aminated (001) surface of monoclinic HfO2 with 3.8 bridging NH2 and 3.8 bridging OH groups per nm², O atom (bonded to N and Hf of the surface) of adsorbed atomic O, surface concentration Γ = 0.95 nm⁻² by PBEsol ΔSCF on r²SCAN+rVV10 geometries (remark: its lab check passed, but had no case like this; the surface is metastable, as it has a lower form; at best metastable, as a reacted form is lower; a bond of the surface opens) => binding energy Eb of the oxygen 1s level with respect to the vacuum level of the surface without adsorbates (calibrated to one measured line) 535.83 eV, O 1s CLS relative to the substrate component 1.02 eV